rev-vdW-DF2 predicts that CNC(CH3)NCHO(ads) on Ir(111) has a shortest bond from adsorbate C to surface Ir of 1.98 Å, a shortest bond from adsorbate N to surface Ir of 2.10 Å, a shortest bond from adsorbate O to surface Ir of 2.10 Å, a longest C-N bond length within the adsorbate of 1.41 Å, a C-C bond length within the adsorbate of 1.50 Å and a C-O bond length within the adsorbate of 1.26 Å.